Q: What does r²SCAN, quasi-harmonic to first order give for Nb5Pd4P4 (I4/m, No. 87)?
A: The mean linear thermal expansion at 300 K by r2SCAN is 8.8 10⁻⁶/K, the mean linear thermal expansion from 300 to 1000 K by r2SCAN is 9.4 10⁻⁶/K, the mean Grüneisen parameter at 300 K by r2SCAN is 2.05 and the thermal pressure coefficient at 300 K by r2SCAN is 5.19 MPa/K.

Task: estimate the r²SCAN+rVV10, quasi-harmonic to first order result for In16BiAs15 (I-43m, No. 217).
Answer: mean linear thermal expansion at 300 K by r2SCAN 5.1 10⁻⁶/K, mean linear thermal expansion from 300 to 1000 K by r2SCAN 5.4 10⁻⁶/K, mean Grüneisen parameter at 300 K by r2SCAN 0.64 and thermal pressure coefficient at 300 K by r2SCAN 0.88 MPa/K

Q: What does r²SCAN, quasi-harmonic to first order give for Zr3O (R32, No. 155)?
A: The mean linear thermal expansion at 300 K by r2SCAN is 7.1 10⁻⁶/K, the mean linear thermal expansion from 300 to 1000 K by r2SCAN is 7.9 10⁻⁶/K, the mean Grüneisen parameter at 300 K by r2SCAN is 1.41 and the thermal pressure coefficient at 300 K by r2SCAN is 2.93 MPa/K.

Q: What does r²SCAN, quasi-harmonic to first order give for olivine-type cadmium orthogermanate (Pnma, No. 62)?
A: The mean linear thermal expansion at 300 K by r2SCAN is 7.9 10⁻⁶/K, the mean linear thermal expansion from 300 to 1000 K by r2SCAN is 9.0 10⁻⁶/K, the mean Grüneisen parameter at 300 K by r2SCAN is 1.11 and the thermal pressure coefficient at 300 K by r2SCAN is 2.64 MPa/K.

Q: What does r²SCAN, quasi-harmonic to first order give for ScAlGe (Cmcm, No. 63)?
A: The mean linear thermal expansion at 300 K by r2SCAN is 12.4 10⁻⁶/K, the mean linear thermal expansion from 300 to 1000 K by r2SCAN is 13.2 10⁻⁶/K, the mean Grüneisen parameter at 300 K by r2SCAN is 1.62, the thermal pressure coefficient at 300 K by r2SCAN is 3.46 MPa/K, the thermal expansion along a at 300 K by r2SCAN is 12.3 10⁻⁶/K and the thermal expansion along b at 300 K by r2SCAN is 12.6 10⁻⁶/K.

Q: What does r²SCAN, quasi-harmonic to first order give for Zr6NiSb2 (P-62m, No. 189)?
A: The mean linear thermal expansion at 300 K by r2SCAN is 8.1 10⁻⁶/K, the mean linear thermal expansion from 300 to 1000 K by r2SCAN is 8.5 10⁻⁶/K, the mean Grüneisen parameter at 300 K by r2SCAN is 1.54 and the thermal pressure coefficient at 300 K by r2SCAN is 2.90 MPa/K.

Q: What does r²SCAN, quasi-harmonic to first order give for HfGe2 (Cmcm)?
A: The mean linear thermal expansion at 300 K by r2SCAN is 10.4 10⁻⁶/K, the mean linear thermal expansion from 300 to 1000 K by r2SCAN is 10.8 10⁻⁶/K, the mean Grüneisen parameter at 300 K by r2SCAN is 1.65 and the thermal pressure coefficient at 300 K by r2SCAN is 3.66 MPa/K.

Task: estimate the r²SCAN, quasi-harmonic to first order result for MoPt2-type WPt2.
Answer: mean linear thermal expansion at 300 K by r2SCAN 7.9 10⁻⁶/K, mean linear thermal expansion from 300 to 1000 K by r2SCAN 8.1 10⁻⁶/K, mean Grüneisen parameter at 300 K by r2SCAN 2.75 and thermal pressure coefficient at 300 K by r2SCAN 7.33 MPa/K

Task: estimate the r²SCAN, quasi-harmonic to first order result for NiPdTe (Pnma).
Answer: mean linear thermal expansion at 300 K by r2SCAN 16.4 10⁻⁶/K, mean linear thermal expansion from 300 to 1000 K by r2SCAN 17.0 10⁻⁶/K, mean Grüneisen parameter at 300 K by r2SCAN 2.54 and thermal pressure coefficient at 300 K by r2SCAN 6.13 MPa/K

Task: estimate the r²SCAN, quasi-harmonic to first order result for ZrTa2C3 (P-3m1, No. 164).
Answer: mean linear thermal expansion at 300 K by r2SCAN 5.8 10⁻⁶/K, mean linear thermal expansion from 300 to 1000 K by r2SCAN 6.9 10⁻⁶/K, mean Grüneisen parameter at 300 K by r2SCAN 1.95 and thermal pressure coefficient at 300 K by r2SCAN 5.14 MPa/K

Task: estimate the r²SCAN, quasi-harmonic to first order result for BaCaO2 (R-3m).
Answer: mean linear thermal expansion at 300 K by r2SCAN 15.0 10⁻⁶/K, mean linear thermal expansion from 300 to 1000 K by r2SCAN 16.0 10⁻⁶/K, mean Grüneisen parameter at 300 K by r2SCAN 1.84 and thermal pressure coefficient at 300 K by r2SCAN 3.94 MPa/K

Task: estimate the r²SCAN, quasi-harmonic to first order result for Ru2Rh (Cmcm, No. 63).
Answer: mean linear thermal expansion at 300 K by r2SCAN 6.8 10⁻⁶/K, mean linear thermal expansion from 300 to 1000 K by r2SCAN 7.3 10⁻⁶/K, mean Grüneisen parameter at 300 K by r2SCAN 2.18 and thermal pressure coefficient at 300 K by r2SCAN 6.34 MPa/K

Task: estimate the r²SCAN, quasi-harmonic to first order result for HfMoGe (Pnma, No. 62).
Answer: mean linear thermal expansion at 300 K by r2SCAN 7.0 10⁻⁶/K, mean linear thermal expansion from 300 to 1000 K by r2SCAN 7.4 10⁻⁶/K, mean Grüneisen parameter at 300 K by r2SCAN 1.70 and thermal pressure coefficient at 300 K by r2SCAN 3.89 MPa/K

Task: estimate the r²SCAN, quasi-harmonic to first order result for BaMg2O3 (Immm).
Answer: mean linear thermal expansion at 300 K by r2SCAN 11.4 10⁻⁶/K, mean linear thermal expansion from 300 to 1000 K by r2SCAN 13.1 10⁻⁶/K, mean Grüneisen parameter at 300 K by r2SCAN 1.54 and thermal pressure coefficient at 300 K by r2SCAN 3.85 MPa/K

Q: What does r²SCAN, quasi-harmonic to first order give for TiMn2Al5 (I4/mmm, No. 139)?
A: The mean linear thermal expansion at 300 K by r2SCAN is 12.2 10⁻⁶/K, the mean linear thermal expansion from 300 to 1000 K by r2SCAN is 13.5 10⁻⁶/K, the mean Grüneisen parameter at 300 K by r2SCAN is 1.53 and the thermal pressure coefficient at 300 K by r2SCAN is 3.83 MPa/K.

Q: What does r²SCAN, quasi-harmonic to first order give for CaCu3Ti4O12 (Im-3)?
A: The mean linear thermal expansion at 300 K by r2SCAN is 10.5 10⁻⁶/K, the mean linear thermal expansion from 300 to 1000 K by r2SCAN is 12.1 10⁻⁶/K, the mean Grüneisen parameter at 300 K by r2SCAN is 2.20 and the thermal pressure coefficient at 300 K by r2SCAN is 6.99 MPa/K.

Q: What does r²SCAN+rVV10, quasi-harmonic to first order give for Ca2HfO4 (Pbam)?
A: The mean linear thermal expansion at 300 K by r2SCAN is 9.3 10⁻⁶/K, the mean linear thermal expansion from 300 to 1000 K by r2SCAN is 10.6 10⁻⁶/K, the mean Grüneisen parameter at 300 K by r2SCAN is 1.47, the thermal pressure coefficient at 300 K by r2SCAN is 3.74 MPa/K, the thermal expansion along a at 300 K by r2SCAN is 9.9 10⁻⁶/K and the thermal expansion along b at 300 K by r2SCAN is 9.8 10⁻⁶/K.

Task: estimate the r²SCAN, quasi-harmonic to first order result for ZrMnGe (P-62m, No. 189).
Answer: mean linear thermal expansion at 300 K by r2SCAN 9.1 10⁻⁶/K, mean linear thermal expansion from 300 to 1000 K by r2SCAN 9.5 10⁻⁶/K, mean Grüneisen parameter at 300 K by r2SCAN 1.41 and thermal pressure coefficient at 300 K by r2SCAN 3.21 MPa/K

Q: What does r²SCAN, quasi-harmonic to first order give for Ti5NbO12 (C2/m, No. 12)?
A: The mean linear thermal expansion at 300 K by r2SCAN is 9.7 10⁻⁶/K, the mean linear thermal expansion from 300 to 1000 K by r2SCAN is 11.1 10⁻⁶/K, the mean Grüneisen parameter at 300 K by r2SCAN is 2.13, the thermal pressure coefficient at 300 K by r2SCAN is 6.39 MPa/K, the thermal expansion along a at 300 K by r2SCAN is 10.6 10⁻⁶/K and the thermal expansion along b at 300 K by r2SCAN is 7.8 10⁻⁶/K.

Task: estimate the r²SCAN, quasi-harmonic to first order result for orthorhombic LaScO3 (Pnma).
Answer: mean linear thermal expansion at 300 K by r2SCAN 7.6 10⁻⁶/K, mean linear thermal expansion from 300 to 1000 K by r2SCAN 8.8 10⁻⁶/K, mean Grüneisen parameter at 300 K by r2SCAN 1.48 and thermal pressure coefficient at 300 K by r2SCAN 3.74 MPa/K

Q: What does r²SCAN, quasi-harmonic to first order give for zirconium(IV) oxide (P42/nmc, No. 137)?
A: The mean linear thermal expansion at 300 K by r2SCAN is 10.6 10⁻⁶/K, the mean linear thermal expansion from 300 to 1000 K by r2SCAN is 11.9 10⁻⁶/K, the mean Grüneisen parameter at 300 K by r2SCAN is 2.02 and the thermal pressure coefficient at 300 K by r2SCAN is 5.58 MPa/K.
In experiments on it, the linear thermal expansion coefficient is 10 10⁻⁶/K (tetragonal, ceramic, yttria-stabilised (Y-TZP)).

Q: What does r²SCAN, quasi-harmonic to first order give for Nb3Si2 (P4/mbm, No. 127)?
A: The mean linear thermal expansion at 300 K by r2SCAN is 6.5 10⁻⁶/K, the mean linear thermal expansion from 300 to 1000 K by r2SCAN is 7.1 10⁻⁶/K, the mean Grüneisen parameter at 300 K by r2SCAN is 1.67 and the thermal pressure coefficient at 300 K by r2SCAN is 3.86 MPa/K.

Q: What does r²SCAN, quasi-harmonic to first order give for monoclinic Sr2ScSbO6?
A: The mean linear thermal expansion at 300 K by r2SCAN is 8.6 10⁻⁶/K, the mean linear thermal expansion from 300 to 1000 K by r2SCAN is 9.9 10⁻⁶/K, the mean Grüneisen parameter at 300 K by r2SCAN is 1.59 and the thermal pressure coefficient at 300 K by r2SCAN is 4.00 MPa/K.

Task: estimate the r²SCAN, quasi-harmonic to first order result for yttrium tetraboride (P4/mbm, No. 127).
Answer: mean linear thermal expansion at 300 K by r2SCAN 5.5 10⁻⁶/K, mean linear thermal expansion from 300 to 1000 K by r2SCAN 7.6 10⁻⁶/K, mean Grüneisen parameter at 300 K by r2SCAN 1.25 and thermal pressure coefficient at 300 K by r2SCAN 2.93 MPa/K
Experimentally, it has a linear thermal expansion coefficient of 7.68 10⁻⁶/K (ceramic, 293 to 1273 K, quasi-isotropic mean, pressed and sintered).

Q: What does r²SCAN, quasi-harmonic to first order give for Hf4Sn2CN (P-3m1, No. 164)?
A: The mean linear thermal expansion at 300 K by r2SCAN is 8.4 10⁻⁶/K, the mean linear thermal expansion from 300 to 1000 K by r2SCAN is 9.1 10⁻⁶/K, the mean Grüneisen parameter at 300 K by r2SCAN is 1.76 and the thermal pressure coefficient at 300 K by r2SCAN is 3.81 MPa/K.